Calculated properties

- F-terminated Ge(111) with one F per top-layer Ge atom, etch step (*Ge)2GeF2 + HCl(g) → (*Ge)GeClF2 + *GeH (HCl breaking the Ge-Ge back bond; once the site has reacted with 1 F2), 1.25 nm² slab cell: transition-state theory on HSE06-D3(BJ)//r2SCAN+rVV10 (remark: r2SCAN+rVV10 missed its lab check on barriers; an adsorbed atom starts beneath the surface; other bonds change too) log10 of the rate of crossing the barrier in s⁻¹ (from the gas at 1 Torr, per free site, 25 °C) -15.3, log10 of the rate of crossing the barrier in s⁻¹ (from the gas at 1 Torr, per free site, 250 °C) -7.2, log10 of the rate of crossing the barrier in s⁻¹ (from the gas at 1 Torr, per free site, 600 °C) -2.7, log10 of the rate constant of crossing the barrier in s⁻¹ (from the adsorbed state, 25 °C) -8.6, log10 of the rate constant of crossing the barrier in s⁻¹ (from the adsorbed state, 250 °C) 0.6
- α-cristobalite SiO2(101) with 4.9 single silanols per nm², etch step (*CH2)Si(CH3)3 + HF(g) → *CH3 + SiF(CH3)3(g) (HF breaking the last Si-C back bond), 1.63 nm² cell: transition-state theory on HSE06-D3(BJ)//r2SCAN+rVV10 with a CCSD(T) cluster correction (remark: r2SCAN+rVV10 missed its lab check on barriers) log10 of the rate of crossing the barrier in s⁻¹ (from the gas at 1 Torr, per free site, 25 °C) -16.5, log10 of the rate of crossing the barrier in s⁻¹ (from the gas at 1 Torr, per free site, 250 °C) -8.6, log10 of the rate of crossing the barrier in s⁻¹ (from the gas at 1 Torr, per free site, 600 °C) -4.3, log10 of the rate constant of crossing the barrier in s⁻¹ (from the adsorbed state, 25 °C) -15.4, log10 of the rate constant of crossing the barrier in s⁻¹ (from the adsorbed state, 250 °C) -3.4, log10 of the rate constant of crossing the barrier in s⁻¹ (from the adsorbed state, 600 °C) 3.0